DFT results

Ru(0001) (clean surface), surface Ru atom (bonded to 9 Ru, and to 2 C of the adsorbate; 0.1 Å above the adsorbate-free surface's top heavy atom; one of 2 alike) beside reacted Pt(MeCp)Me3 (split into C2H6Pt (on Ru), C6H7 (on Ru) and CH3 (on Ru)), coverage 0.99 per nm² | RPBE ΔSCF on r2SCAN+rVV10 geometries (remark: its lab check passed, but had no case like this; other products may be lower) | ruthenium 3d5/2 electron binding energy below the Fermi level after calibration against a single experimental peak: 279.71 eV | ΔBE(Ru 3d5/2) vs. the substrate peak: -0.29 eV